First-principles data

According to r2SCAN, a Ga atom (bonded to 4 O; to 6 O without the defect; 2.93 Å from the defect) at interstitial H (charge +1; as a hydroxyl; nearest metals Ga at 2.5 Å, Ga at 2.6 Å, Ga at 2.9 Å, Ga at 3.0 Å and Ga at 3.3 Å) in Ga2O3 in the amorphous phase (remark: not checked against measurements; a learned potential made the glass; without the cell's charged background, about 0.2 eV higher per unit of positive charge; with the core hole its sign may differ) has a Ga 1s binding energy shift in the initial-state approximation, relative to the Ga mean in the pristine film of -0.12 eV and an initial-state contribution to the Ga 1s binding energy shift, referenced to the same atom with no defect present of 0.37 eV.
At the r2SCAN level, a Ga atom (bonded to 4 O; 3.39 Å from the defect) at an O vacancy (charge +2; the missing O was bonded to 2 In and 2 Zn; nearest metals In at 2.0 Å, Zn at 2.2 Å, Zn at 2.3 Å, Ga at 3.4 Å and Ga at 3.8 Å) in amorphous InGaZnO4 of low density (5.24 g/cm³) (remark: not checked against measurements; a learned potential made the glass; includes a lasting rearrangement of the glass; without the cell's charged background, about 0.2 eV higher per unit of positive charge; with the core hole its sign may differ) shows a Ga 1s binding energy shift in the initial-state approximation, relative to the Ga mean in the pristine film of 0.37 eV and an initial-state contribution to the Ga 1s binding energy shift, referenced to the same atom with no defect present of 0.20 eV.
According to r2SCAN, a Ga atom (bonded to 4 O; 2.46 Å from the defect) at an O vacancy (charge +2; the missing O was bonded to 3 Ga; nearest metals Ga at 2.5 Å, Ga at 2.6 Å, Ga at 2.8 Å, Zn at 3.5 Å and Ga at 3.6 Å) in a-InGaZnO (In:Ga:Zn = 1:2:1) (remark: not checked against measurements; a learned potential made the glass; includes a lasting rearrangement of the glass; without the cell's charged background, about 0.2 eV higher per unit of positive charge; with the core hole its sign may differ) has a Ga 1s binding energy shift in the initial-state approximation, relative to the Ga mean in the pristine film of 0.44 eV and an initial-state contribution to the Ga 1s binding energy shift, referenced to the same atom with no defect present of 0.07 eV.
At the r2SCAN level, a Ga atom (bonded to 4 O; 2.86 Å from the defect) at interstitial H (charge -1; as a hydroxyl; nearest metals Zn at 2.4 Å, Zn at 2.5 Å, Ga at 2.8 Å, Ga at 2.9 Å and Zn at 2.9 Å) in a-InGaZnO (In:Ga:Zn = 1:3:6) (remark: not checked against measurements; a learned potential made the glass; it may ionize in a larger cell; metals trap two of the electrons, and in HSE06 such forms are almost never as stable as charge +1; without the cell's charged background, about 0.2 eV higher per unit of positive charge; with the core hole its sign may differ) shows a Ga 1s binding energy shift in the initial-state approximation, relative to the Ga mean in the pristine film of 0.06 eV and an initial-state contribution to the Ga 1s binding energy shift, referenced to the same atom with no defect present of 0.06 eV.
At the r2SCAN level, a Ga atom (bonded to 6 O; 2.57 Å from the defect) at interstitial H (charge +1; as a hydroxyl; nearest metals Zn at 2.4 Å, Zn at 2.5 Å, Ga at 2.6 Å, Zn at 2.7 Å and In at 2.7 Å) in a-InGaZnO (In:Ga:Zn = 1:3:2) (remark: not checked against measurements; a learned potential made the glass; without the cell's charged background, about 0.2 eV higher per unit of positive charge; with the core hole its sign may differ) shows a Ga 1s binding energy shift in the initial-state approximation, relative to the Ga mean in the pristine film of -0.27 eV and an initial-state contribution to the Ga 1s binding energy shift, referenced to the same atom with no defect present of 0.17 eV.
At the r2SCAN level, a Ga atom (bonded to 5 O; 3.01 Å from the defect) at interstitial H (charge -1; as H on metal; nearest metals Ga at 1.8 Å, In at 2.1 Å, Zn at 2.6 Å, Zn at 2.7 Å and In at 3.0 Å) in a-InGaZnO (In:Ga:Zn = 2:1:1) (remark: not checked against measurements; a learned potential made the glass; usually not the lowest form at this charge; without the cell's charged background, about 0.2 eV higher per unit of positive charge; with the core hole its sign may differ) shows a Ga 1s binding energy shift in the initial-state approximation, relative to the Ga mean in the pristine film of 0.03 eV and an initial-state contribution to the Ga 1s binding energy shift, referenced to the same atom with no defect present of -0.06 eV.
According to r2SCAN, a Ga atom (neighbours O at 1.85, 1.86 and 1.92 Å; H at 1.57 Å; nearest metal In at 3.15 Å; 1.57 Å from the defect) at an O vacancy holding one H (charge +1; as H on metal; the missing O was bonded to 2 In and 1 Ga; nearest metals Ga at 1.8 Å, In at 2.6 Å, In at 2.6 Å, Ga at 2.9 Å and In at 3.6 Å) in amorphous In-Ga mixed oxide with a molar In-to-Ga ratio of 3:1 (remark: not checked against measurements; a learned potential made the glass; without the cell's charged background, about 0.2 eV higher per unit of positive charge; with the core hole its sign may differ) has a Ga 1s binding energy shift in the initial-state approximation, relative to the Ga mean in the pristine film of 0.40 eV and an initial-state contribution to the Ga 1s binding energy shift, referenced to the same atom with no defect present of 0.33 eV.